Calculated properties

DFT (r2SCAN) run on LiSr2Ge3 in Pnnm, r2SCAN structure, axes c < a < b finished: ballistic-limit conductance per cross-sectional area, current crossing the (111) plane = 0.234 ×10¹⁵ S/m²
rev-vdW-DF2//r²SCAN+rVV10 run on Ru(0001) bearing 4.0 terrace Cl per nm², etch step *RuO + *Cl → RuOCl(g) (the Ru is an adatom, and takes Cl from the terrace), 1.01 nm² cell (remark: not checked against measurements; a structure isn't fully relaxed; its electronic state is in doubt; the open-shell product is less sure) finished: overall reaction energy to the desorbed products = 5.21 eV, desorption energy of the gaseous product from its lowest adsorbed form found = 5.66 eV